Calculated properties

| formula | space group | system | method | remark | result |
|---|---|---|---|---|---|
| In-Ga-O in the amorphous phase (In:Ga at. ratio 1:1) | - | O atom (neighbours Ga at 1.86 Å (which has 4 O), In at 2.09 Å (5 O), In at 2.12 Å (6 O)), defect-free quenched configuration #8, spectral broadening 1 eV, measured ZnO peak used as the energy calibration standard | r2SCAN with a full core hole | such values missed their lab check; a learned potential made the glass | rising-edge energy at 0.25 Mb in the O K-edge absorption spectrum 532.12 eV; E_centroid (O K-edge XAS, 528–548 eV) 538.60 eV; energy of the 1st of 4 peaks in the oxygen K-edge X-ray absorption spectrum 533.9 eV; absorption peak position E_peak at the O K edge (peak 2 of 4) 538.1 eV; E_peak (O K-edge absorption, peak 3 of 4) 543.2 eV; location of the 4th of 4 maxima in the O K-edge absorption cross-section 547.3 eV |
| monoclinic zirconium(IV) oxide | - | F-on-O substitution neighboring a Ti-on-Zr substitution, charge 0, spin 1/2, on the O site with 3 Zr at a mean 2.09 Å, about C1 symmetry, nucleus: Ti with 6 O at 2.03 to 2.27 Å and 1 F at 2.14 Å, part of the defect and with the most spin | DD-PBE0 on HSE06 geometries | not checked against measurements | e²qQ/h of ⁴⁷Ti 52.2 MHz |
| breakdown of SiH₃SiH₂SiH₂ already adsorbed on Co/Si-terminated CoSi₂(110) into SiH₃SiH₂* and SiH₂* | - | - | RPBE//rev-vdW-DF2 | a bond is so stretched that an adsorbate may be little more than its pieces; the barrier may be far too high, as the path may not begin at the reactant's lowest pose | forward barrier Ea,fwd, referenced to the adsorbed reactant 0.47 eV |
| loss of one H⁺ and 2 H₂O from [Ce(C₃H₃O₄)(OH)(H₂O)₆]²⁺ to give [Ce(C₃H₂O₄)(OH)(H₂O)₄]⁺ in aqueous solution | - | ligand, in any protonation state: malonate | r2SCAN-D4/SMD//B3LYP-D4 with 12 explicit outer waters | the same calculation in ωB97M-V/SMD missed its lab check; the method's mean absolute error on like measurements is 2.6 log units | pKa value at 25 °C 0.3 |
| (101̄0) slab in vacuum with 6 cation layers cleaved from bulk wurtzite AlN (space group P6_3mc) | - | 3×2 cell, bare, 1 Sc_Al per 92 Å² cell, dopants in the outermost cation layer | PBEsol on r2SCAN+rVV10 geometries | not checked against measurements | solution energy (taking up rock-salt ScN and giving off wurtzite AlN) 0.178 eV per Sc; ΔE_vac(doped) − ΔE_vac(undoped) with ΔE_vac taken as dopant-side face minus far face -0.55 eV |
| amorphous mixed oxide of indium, gallium and zinc in the atomic proportions 1:2:1 | - | Ga atom (bonded to 4 O at 1.81 to 1.87 Å) (the lower in coupling of 2 such), defect-free quenched configuration #6 | LAK on r2SCAN geometries | such values missed their lab check; a learned potential made the glass | C_Q(⁷¹Ga) 10.6 MHz |
| α-PdCl2(110) | - | top Pd atom (originally bonded to 4 Cl) carrying 1 CF3COO (the surface has 1 Cl fewer), 1.55 nm² cell | r2SCAN+rVV10 | - | Bader net atomic charge (NAC) of Pd 0.78 e; total Bader charge on the ligands -0.54 e; outward displacement of the Pd atom 0.56 Å; shortest palladium–surface bond length 2.31 Å; number of bonds still linking the Pd atom to the surface 3 |
| Si–N bond cleavage in Si(NH₂)(OH)₂-NH₂ (silicon nitride cluster model) via acid hydrolysis with aqueous H₃O⁺ | - | 3 additional explicit water molecules, 1 M etchant, associative mechanism, second alternative to the lowest pathway found | PBE0-D3(BJ)/SMD//B3LYP-D4 | this method missed its lab check; ωB97M-V's Si-N barriers are far below those from measured etch rates | Gibbs free energy of activation ΔG‡ at 25 °C for the greatest climb from the reactants or any previously reached minimum 32.9 kJ/mol |
| YCl₂ + CH₃Cl abstraction channel of the gas-phase YCl₃ + CH₃ reaction | - | - | transition-state theory with Eckart tunneling on r2SCAN-D4//ωB97X-D3(BJ) | not checked against measurements | base-10 logarithm of the limiting high-pressure rate constant k∞ in cm³ molecule⁻¹ s⁻¹ at 100 °C -33.9; base-10 logarithm of the limiting high-pressure rate constant k∞ in cm³ molecule⁻¹ s⁻¹ at 200 °C -28.6; base-10 logarithm of the limiting high-pressure rate constant k∞ in cm³ molecule⁻¹ s⁻¹ at 300 °C -25.1; base-10 logarithm of the limiting high-pressure rate constant k∞ in cm³ molecule⁻¹ s⁻¹ at 400 °C -22.7 |
| GaSb (F-43m) with Zn on 3.12% of the Ga sites (5.5×10²⁰ cm⁻³) | - | periodic array of neutral dopants, at the undoped r2SCAN+rVV10 lattice, no spin-orbit coupling | TASK on r2SCAN geometries | the same calculation in HSE06 missed its lab check | calculated band-gap change ΔEg for jellium hole doping of the pure host to the same carrier concentration 0.001 eV; optical band gap widening (undoped host, same hole concentration, jellium background) 0.505 eV; optical mass m_opt with the acceptors replaced by host atoms and jellium at the same hole count 0.307 m0; unscreened plasma frequency ħω_p (undoped host, same hole density, compensating jellium) 1.57 eV |
| Ga(C₂H₅)₃ + CH₃SH → Ga(C₂H₅)₂(CH₃S) + C₂H₆ (gas-phase protonolysis) | - | - | transition-state theory with Eckart tunneling on PBE0-D3(BJ)//ωB97X-D3(BJ) | the same calculation in ωB97M-V missed its lab check on rates | base-10 logarithm of the limiting high-pressure rate constant k∞ in cm³ molecule⁻¹ s⁻¹ at 100 °C -17.7; base-10 logarithm of the limiting high-pressure rate constant k∞ in cm³ molecule⁻¹ s⁻¹ at 200 °C -17.1; base-10 logarithm of the limiting high-pressure rate constant k∞ in cm³ molecule⁻¹ s⁻¹ at 300 °C -16.7; base-10 logarithm of the limiting high-pressure rate constant k∞ in cm³ molecule⁻¹ s⁻¹ at 400 °C -16.4 |
| trigonal tantalum heminitride | P3̄1m | bound B–vacancy pair, with the vacancy on the N site,, the lowest of the inequivalent N sites, B coordinated by 6 Ta, vacancy formation included, B supplied by B₂H₆ releasing H₂, removed N to the pure element | RPBE on rescaled r2SCAN geometries | not checked against measurements | energy of solution ΔE_sol (ZPE not included) 0.84 eV; solution energy E_sol with r²SCAN ZPE 0.55 eV |
| formation of HF* and Zn* from ZnF* and H* on Pt(111) | - | - | r2SCAN+rVV10//rev-vdW-DF2 | the same calculation in rev-vdW-DF2 missed its lab check; the path's real top is probably higher; only an estimate, as no saddle converged; the top lies below the separated reactants or products | activation energy relative to the separately adsorbed reactants 0.85 eV |
| [Mn(H₃SiO₄)₂(H₂O)₄]⁰(aq) | - | octahedral, sextet, ligand bound by 2 O, protonated at O ×6; ligand, in any protonation state: silicate | ωB97M-V/SMD//B3LYP-D4 with 12 explicit outer waters | - | total IAO charge of the explicit outer hydration shell 0.24 e |
| short-circuited TiN(111)/Hf₀.₅Zr₀.₅O₂(001)/TiN(111) capacitor with a polar Pca2_1 film and N-terminated electrodes | - | 8 cation planes thick, ordered alloy, rock-salt TiN strained to fit the film, abrupt single-domain model, polarization counted from cubic fluorite, with 1 O removed for each outermost cation at its top interface, polarized toward the top interface, planes counted from the interface that the polarization points away from | r2SCAN+rVV10 | not checked against measurements; an electrode reconstructed | average cation charge from Bader analysis in cation layer 7 2.66 e; average cation charge from Bader analysis in cation layer 8 2.41 e |
| interstitial H near the interface of amorphous Al2O3 on SnO(001) | - | 0.0 Å into the SnO from interface 1, bonded to 1 O at charge +1, bonded to 1 Sn at charge -1 | HISS | one site in one model; shallow levels aren't counted; its depth differs with its charge | charge state stable throughout the band gap of SnO 1 e |
| amorphous mixed oxide of indium, gallium and zinc in the atomic proportions 1:4:1 | - | O atom (bonded to 1 In, 1 Ga and 1 Zn at 1.83 to 2.08 Å), defect-free quenched configuration #8 | r2SCAN with semicore states | such values missed their lab check; a learned potential made the glass | ¹⁷O C_Q 5.65 MHz |
| theta-aluminum(III) oxide | - | Hf-on-Al substitution neighboring H at an interstitial site, global-minimum configuration found for each charge state | HSE06 | the pair may not be bound; not checked against measurements | E(0/+2) - E_VBM 3.43 eV; pressure dependence of the (+2/0) level above EV, d(ET − EV)/dP -2 meV/GPa; shift per unit pressure of the (+2/0) trap depth measured from the conduction band edge, EC − ET 48 meV/GPa |
| one nitrogen atom introduced into the amorphous Ru₈₀P₂₀ structure | - | ensemble average over cells, no zero-point contribution | PBEsol on rescaled r2SCAN geometries | not checked against measurements; for H in metallic glasses such barriers are mostly above the measured ones; a learned potential made the glass | permeation activation energy EP per atom with respect to N₂ gas 1.51 eV; diffusion barrier 1.37 eV |
| molybdenum | Im3̄m | ordered alloy formed by replacing 1 out of every 16 Mo atoms with Sb, uncharged Mo₁₅Sb ordered cell, symmetry Pm-3m, pulled along [100] under uniaxial stress | r2SCAN | - | true tensile stress σ at ε = 13.7% 24.1 GPa; true tensile stress σ at ε = 15% 23.9 GPa; true tensile stress σ at ε = 17.5% 21.8 GPa |
| 4H-carborundum | - | vanadium-on-Si substitution neighboring a C-site vacancy, 4H polytype, charge +2, spin 1/2, on the hexagonal site of C and the quasi-cubic site of Si, about Cs symmetry, nucleus: Si with 4 C at 1.87 to 1.89 Å, 3.11 Å from the atom with the most spin, mean of 2 alike | r2SCAN on HSE06 geometries | - | ∫(ρ↑ − ρ↓) dV over the atom's Voronoi cell 0.007 electrons |
| Si(100)-2×1 fully covered by F-Si-Si-F dimers | - | one impact of a neutral 50 eV Ar atom, normal incidence at 0 K, aimed 0.1 Å off the highest Si, the path missing an F 1.5 Å above the top by 0.59 Å and a top-level Si by 0.10 Å | r2SCAN | not checked against measurements; one trajectory, not a mean | lasting change in total energy on going from the undisturbed target and free incident particle to the relaxed target plus any departed particles at rest 3.82 eV |
| orthorhombic Lu₂Ni₂Al intermetallic | Immm | - | r2SCAN with spin–orbit coupling | not checked against measurements | (ħω_p,a)² 30.9 eV²; b-axis Drude plasma energy squared 7.54 eV²; cc component of the squared intraband plasma frequency, (ħω_p,cc)² 16.1 eV² |
| In-Ga-O in the amorphous phase (In:Ga at. ratio 3:1) | - | O atom (bonded to 4 In; 3.89 Å from the defect) at an O vacancy (charge +2; the missing O was bonded to 3 In and 1 Ga; nearest metals In at 2.2 Å, Ga at 2.2 Å, In at 2.3 Å, In at 2.5 Å and In at 3.3 Å) | LAK on r2SCAN geometries | such values missed their lab check; a learned potential made the glass; the structure isn't a minimum in HSE06 | ¹⁷O C_Q -1.66 MHz |
| Mn on the Ni sublattice at the coincidence-matched interface of Si-terminated NiSi₂(111) and Ti-terminated TiN(111) | - | 1 solute per 0.88 nm², 7:12 surface unit cell match, twist angle 10.9°, TiN strain -2.8% and -2.8% | RPBE | not checked against measurements; an idealized interface, with no sites tried inside the TiN | ΔE_seg for the lowest-energy segregation site, bulk NiSi₂ substitutional reference (negative = attractive) 0.29 eV |
| In-Ga-O in the amorphous phase (In:Ga at. ratio 1:5) | - | O atom (bonded to 4 Ga; 3.81 Å from the defect) at interstitial H (charge +1; as a hydroxyl; nearest metals Ga at 2.4 Å, Ga at 2.5 Å, Ga at 2.6 Å, Ga at 3.0 Å and Ga at 3.4 Å) | HSE06 on r2SCAN geometries | such values missed their lab check; a learned potential made the glass | ¹⁷O C_Q 2.61 MHz |
| amorphous HfO₂ with a surface OH density of 6.7 nm⁻² | - | band of the skeletal bend at Hf bonded to six O (mixed with the skeletal bend at Hf bonded to Cl and six O; antisymmetric Hf-O stretch of OH bonded to two Hf; one mode per cell) at the reacting site after the step O-H* + O-HfCl3* → (O)2HfCl2* + HCl (earlier: HfCl4 binds at O-H and loses Cl as HCl), computational cell 1.2 nm² in area | PBEsol | such values missed their lab check in r2SCAN+rVV10; one small patch, and a learned potential made the glass; the product may have lower forms; less sure, as it couples to atoms that were held | harmonic vibrational frequency 390 1/cm |
| indium mononitride | - | K-on-In substitution | DD-RSH-CAM | this charge state isn't settled | K–N nearest-neighbour bond length for charge +4 2.49 Å; K dopant offset from the lattice site at q = +4 0.90 Å; K–N nearest-neighbour bond length for charge +3 2.48 Å; K dopant offset from the lattice site at q = +3 0.79 Å; K–N nearest-neighbour bond length for charge +1 2.48 Å; K dopant offset from the lattice site at q = +1 0.14 Å |
| a-SiO₂ (4.1 OH/nm²) | - | reaction (O)2BCl* + H2O → (O)2B(OH)* + HCl (co-reactant's ligand exchange; following O-H* + BCl3 → O-BCl2* + HCl and then O-H* + O-BCl2* → (O)2BCl* + HCl; the grafted B is bonded to two O of the surface), simulation box cross-sectional area: 1.45 nm2 | rev-vdW-DF2//r2SCAN+rVV10 | r2SCAN+rVV10 missed its lab check on barriers; one patch of a glass that a learned potential made | intrinsic activation energy (adsorbed state to transition state) 0.38 eV; ETS relative to the separated reactants -0.04 eV; Ea,rev (from adsorbed products) 0.65 eV; overall ΔE‡ including the desorption step (greatest rise from any state to any that follows it) 0.38 eV |
| orthorhombic silicon carbodiimide nitride | Aea2 | Sc-on-C substitution | r2SCAN with HSE06 band edges | less sure for a partly filled d or f shell; the host's gap may be too narrow; this method missed its lab check | E(-1/0) - E_VBM 2.91 eV; E_CBM - E(-1/0) 2.87 eV |
| beta-Si3N4 | P63/m | C on Si's site next to a vacancy of Si, in its lowest form at each charge | r2SCAN | the spin is unsure; the supercell may bias an open shell's anisotropy; not checked against measurements | lowest eigenvalue of the elastic dipole tensor in charge state 0 (positive for lattice expansion) -13.6 eV; intermediate eigenvalue of the elastic dipole tensor in charge state 0 (positive for lattice expansion) -11.0 eV; largest principal value of the elastic dipole tensor in charge state 0 (positive for lattice expansion) 14.3 eV |
| wurtzite Al₀.₇₅Sc₀.₂₅N in which Ca replaces 4.17% of the cations and O replaces 4.17% of the anions | - | cell relaxed to zero stress, single Al₃₄Sc₁₂Ca₂N₄₆O₂ SQS, all units switched together via the layered hexagonal phase | HSE06 on r2SCAN+rVV10 geometries | not checked against measurements | transition-state energy for polarization switching, relative to the initial polar state 124.0 meV per formula unit |